Sr₃NiRhO₆ (space group R3̄c); r2SCAN (remark: the magnetic order is undecided); magnetization M 0.1 μ_B/atom
SnGeS₃ (space group P2₁/c); r2SCAN+rVV10; magnetization M 0.0 μ_B/atom
HgIn₂S₄ (space group Fd3̄m); r2SCAN+rVV10; magnetization M 0.0 μ_B/atom
Li₅Fe₇O₁₂ (space group C2); r2SCAN+U; magnetization M 0.5 μ_B/atom
forsterite (Mg₂SiO₄) (space group Pnma); PBEsol; magnetization M 0.0 μ_B/atom
PbY₅Te₄ (space group I4/m); r2SCAN+rVV10; magnetization M 0.0 μ_B/atom
Ga₇AlAs₈ (space group F4̄3m); HSE06+D3; magnetization M 0.0 μ_B/atom
Bi₃ScO₆ (space group R3̄); HSE06; magnetization M 0.0 μ_B/atom
Mg₃Ir₄Sn (space group I4/mmm); r2SCAN; magnetization M 0.0 μ_B/atom
orthorhombic MgSiN2 (space group Pna21); r2SCAN+rVV10; magnetization M 0.0 μ_B/atom
Lu₃TlC (space group Pm3̄m); r2SCAN; magnetization M 0.0 μ_B/atom
MgPd₆In (space group I4mm); r2SCAN; magnetization M 0.0 μ_B/atom